{"compound": "an isolated pair of neutral Ge and Ru atoms", "system": "lowest electronic state found, head-on collision, by centre-of-mass energy", "method": "scalar-relativistic ωB97M-V", "remark": "not checked against measurements", "distance of closest approach r0 at E = 1 eV [Å]": 1.731, "distance of closest approach r0 at E = 3 eV [Å]": 1.666, "distance of closest approach r0 at E = 10 eV [Å]": 1.525, "distance of closest approach r0 at E = 30 eV [Å]": 1.336, "distance of closest approach r0 at E = 100 eV [Å]": 1.092, "distance of closest approach r0 at E = 300 eV [Å]": 0.853}
{"compound": "isolated Li⁰–Ca⁰ atom pair", "system": "lowest electronic state found, head-on collision, by centre-of-mass energy", "method": "scalar-relativistic Hartree-Fock", "remark": "not checked against measurements", "distance of closest approach r0 at E = 1000 eV [Å]": 0.2487, "distance of closest approach r0 at E = 3000 eV [Å]": 0.132}
{"compound": "isolated Cr⁰–Xe⁰ atom pair", "system": "lowest electronic state found, head-on collision, by centre-of-mass energy", "method": "scalar-relativistic PBE0", "remark": "not checked against measurements", "distance of closest approach r0 at E = 1000 eV [Å]": 0.618, "distance of closest approach r0 at E = 3000 eV [Å]": 0.4399}
{"compound": "isolated Mo⁰–Tc⁰ atom pair", "system": "lowest electronic state found, head-on collision, by centre-of-mass energy", "method": "scalar-relativistic ωB97M-V", "remark": "not checked against measurements", "distance of closest approach r0 at E = 1000 eV [Å]": 0.675, "distance of closest approach r0 at E = 3000 eV [Å]": 0.4783}
{"compound": "an isolated pair of neutral C and Ga atoms", "system": "lowest electronic state found, head-on collision, by centre-of-mass energy", "method": "scalar-relativistic LDA", "remark": "not checked against measurements", "distance of closest approach r0 at E = 1 eV [Å]": 1.376, "distance of closest approach r0 at E = 3 eV [Å]": 1.311, "distance of closest approach r0 at E = 10 eV [Å]": 1.172, "distance of closest approach r0 at E = 30 eV [Å]": 0.979, "distance of closest approach r0 at E = 100 eV [Å]": 0.734, "distance of closest approach r0 at E = 300 eV [Å]": 0.539}
{"compound": "isolated Ne⁰–La⁰ atom pair", "system": "lowest electronic state found, head-on collision, by centre-of-mass energy", "method": "scalar-relativistic LDA", "remark": "not checked against measurements", "distance of closest approach r0 at E = 1000 eV [Å]": 0.507, "distance of closest approach r0 at E = 3000 eV [Å]": 0.3396}
{"compound": "isolated Zr⁰–Tc⁰ atom pair", "system": "lowest electronic state found, head-on collision, by centre-of-mass energy", "method": "scalar-relativistic r2SCAN", "remark": "not checked against measurements; r2SCAN's free Zr atom has a configuration that isn't the lowest in CCSD(T); r2SCAN's free Tc atom has a configuration that isn't the lowest in CCSD(T)", "distance of closest approach r0 at E = 1 eV [Å]": 1.614, "distance of closest approach r0 at E = 3 eV [Å]": 1.568, "distance of closest approach r0 at E = 10 eV [Å]": 1.470, "distance of closest approach r0 at E = 30 eV [Å]": 1.322, "distance of closest approach r0 at E = 100 eV [Å]": 1.111, "distance of closest approach r0 at E = 300 eV [Å]": 0.902}
{"compound": "an isolated pair of neutral P and Mn atoms", "system": "lowest electronic state found, head-on collision, by centre-of-mass energy", "method": "scalar-relativistic PBE0", "remark": "not checked against measurements", "distance of closest approach r0 at E = 1000 eV [Å]": 0.457, "distance of closest approach r0 at E = 3000 eV [Å]": 0.3014}
{"compound": "isolated N⁰–Au⁰ atom pair", "system": "lowest electronic state found, head-on collision, by centre-of-mass energy", "method": "scalar-relativistic Hartree-Fock", "remark": "not checked against measurements", "distance of closest approach r0 at E = 1 eV [Å]": 1.776, "distance of closest approach r0 at E = 3 eV [Å]": 1.578, "distance of closest approach r0 at E = 10 eV [Å]": 1.348, "distance of closest approach r0 at E = 30 eV [Å]": 1.127, "distance of closest approach r0 at E = 100 eV [Å]": 0.883, "distance of closest approach r0 at E = 300 eV [Å]": 0.679}
{"compound": "isolated Ge⁰–Os⁰ atom pair", "system": "lowest electronic state found, head-on collision, by centre-of-mass energy", "method": "scalar-relativistic r2SCAN", "remark": "not checked against measurements", "distance of closest approach r0 at E = 300 eV [Å]": 0.895, "distance of closest approach r0 at E = 1000 eV [Å]": 0.667, "distance of closest approach r0 at E = 3000 eV [Å]": 0.4941}
{"compound": "isolated K⁰–Cr⁰ atom pair", "system": "lowest electronic state found, head-on collision, by centre-of-mass energy", "method": "scalar-relativistic ωB97M-V", "remark": "not checked against measurements", "distance of closest approach r0 at E = 1 eV [Å]": 2.111, "distance of closest approach r0 at E = 3 eV [Å]": 1.851, "distance of closest approach r0 at E = 10 eV [Å]": 1.527, "distance of closest approach r0 at E = 30 eV [Å]": 1.237, "distance of closest approach r0 at E = 100 eV [Å]": 0.932, "distance of closest approach r0 at E = 300 eV [Å]": 0.704}
{"compound": "an isolated pair of neutral Nb and Os atoms", "system": "lowest electronic state found, head-on collision, by centre-of-mass energy", "method": "scalar-relativistic MP2", "remark": "not checked against measurements; lacks spin-orbit coupling, which matters here", "distance of closest approach r0 at E = 100 eV [Å]": 1.147}
{"compound": "an isolated pair of neutral Li and Zn atoms", "system": "lowest electronic state found, head-on collision, by centre-of-mass energy", "method": "scalar-relativistic ωB97M-V", "remark": "not checked against measurements", "distance of closest approach r0 at E = 1 eV [Å]": 1.938, "distance of closest approach r0 at E = 3 eV [Å]": 1.586, "distance of closest approach r0 at E = 10 eV [Å]": 1.190, "distance of closest approach r0 at E = 30 eV [Å]": 0.889, "distance of closest approach r0 at E = 100 eV [Å]": 0.637, "distance of closest approach r0 at E = 300 eV [Å]": 0.433}
{"compound": "an isolated pair of neutral S and Rb atoms", "system": "lowest electronic state found, head-on collision, by centre-of-mass energy", "method": "scalar-relativistic ωB97M-V", "remark": "not checked against measurements", "distance of closest approach r0 at E = 1000 eV [Å]": 0.527, "distance of closest approach r0 at E = 3000 eV [Å]": 0.3506}
{"compound": "isolated Ti⁰–Hg⁰ atom pair", "system": "lowest electronic state found, head-on collision, by centre-of-mass energy", "method": "scalar-relativistic ωB97M-V", "remark": "not checked against measurements", "distance of closest approach r0 at E = 1000 eV [Å]": 0.646, "distance of closest approach r0 at E = 3000 eV [Å]": 0.4594}
{"compound": "isolated Be⁰–S⁰ atom pair", "system": "lowest electronic state found, head-on collision, by centre-of-mass energy", "method": "scalar-relativistic Hartree-Fock", "remark": "not checked against measurements", "distance of closest approach r0 at E = 1000 eV [Å]": 0.2578, "distance of closest approach r0 at E = 3000 eV [Å]": 0.1375}
{"compound": "isolated Mg⁰–Lu⁰ atom pair", "system": "lowest electronic state found, head-on collision, by centre-of-mass energy", "method": "scalar-relativistic ωB97M-V", "remark": "not checked against measurements", "distance of closest approach r0 at E = 1 eV [Å]": 2.466, "distance of closest approach r0 at E = 3 eV [Å]": 2.141, "distance of closest approach r0 at E = 10 eV [Å]": 1.675, "distance of closest approach r0 at E = 30 eV [Å]": 1.336, "distance of closest approach r0 at E = 100 eV [Å]": 1.015, "distance of closest approach r0 at E = 300 eV [Å]": 0.753}
{"compound": "isolated Cd⁰–Ir⁰ atom pair", "system": "lowest electronic state found, head-on collision, by centre-of-mass energy", "method": "scalar-relativistic PBE0", "remark": "not checked against measurements; lacks spin-orbit coupling, which matters here", "distance of closest approach r0 at E = 1 eV [Å]": 2.116, "distance of closest approach r0 at E = 3 eV [Å]": 1.979, "distance of closest approach r0 at E = 10 eV [Å]": 1.764, "distance of closest approach r0 at E = 30 eV [Å]": 1.517, "distance of closest approach r0 at E = 100 eV [Å]": 1.237}
{"compound": "isolated Ge⁰–Bi⁰ atom pair", "system": "lowest electronic state found, head-on collision, by centre-of-mass energy", "method": "scalar-relativistic CCSD(T)", "remark": "not checked against measurements; lacks spin-orbit coupling, which matters here", "distance of closest approach r0 at E = 1 eV [Å]": 1.939, "distance of closest approach r0 at E = 3 eV [Å]": 1.851, "distance of closest approach r0 at E = 10 eV [Å]": 1.673, "distance of closest approach r0 at E = 30 eV [Å]": 1.448, "distance of closest approach r0 at E = 100 eV [Å]": 1.177}
{"compound": "isolated V⁰–Pb⁰ atom pair", "system": "lowest electronic state found, head-on collision, by centre-of-mass energy", "method": "scalar-relativistic MP2", "remark": "not checked against measurements; lacks spin-orbit coupling, which matters here", "distance of closest approach r0 at E = 1 eV [Å]": 2.015, "distance of closest approach r0 at E = 3 eV [Å]": 1.900, "distance of closest approach r0 at E = 30 eV [Å]": 1.458, "distance of closest approach r0 at E = 100 eV [Å]": 1.157}
{"compound": "an isolated pair of neutral Pd and Cs atoms", "system": "lowest electronic state found, head-on collision, by centre-of-mass energy", "method": "scalar-relativistic PBE0", "remark": "not checked against measurements", "distance of closest approach r0 at E = 1 eV [Å]": 1.993, "distance of closest approach r0 at E = 3 eV [Å]": 1.887, "distance of closest approach r0 at E = 10 eV [Å]": 1.701, "distance of closest approach r0 at E = 30 eV [Å]": 1.483, "distance of closest approach r0 at E = 100 eV [Å]": 1.221, "distance of closest approach r0 at E = 300 eV [Å]": 0.984}
{"compound": "isolated Lu⁰–Pt⁰ atom pair", "system": "lowest electronic state found, head-on collision, by centre-of-mass energy", "method": "scalar-relativistic ωB97M-V", "remark": "not checked against measurements; lacks spin-orbit coupling, which matters here", "distance of closest approach r0 at E = 1 eV [Å]": 1.800, "distance of closest approach r0 at E = 3 eV [Å]": 1.743, "distance of closest approach r0 at E = 10 eV [Å]": 1.617, "distance of closest approach r0 at E = 30 eV [Å]": 1.439, "distance of closest approach r0 at E = 100 eV [Å]": 1.205}
{"compound": "isolated Ni⁰–Cu⁰ atom pair", "system": "lowest electronic state found, head-on collision, by centre-of-mass energy", "method": "scalar-relativistic MP2", "remark": "not checked against measurements; less sure, as one determinant describes the pair poorly", "distance of closest approach r0 at E = 30 eV [Å]": 1.198}
{"compound": "isolated O⁰–P⁰ atom pair", "system": "lowest electronic state found, head-on collision, by centre-of-mass energy", "method": "scalar-relativistic ωB97M-V", "remark": "not checked against measurements", "distance of closest approach r0 at E = 1000 eV [Å]": 0.3243, "distance of closest approach r0 at E = 3000 eV [Å]": 0.194}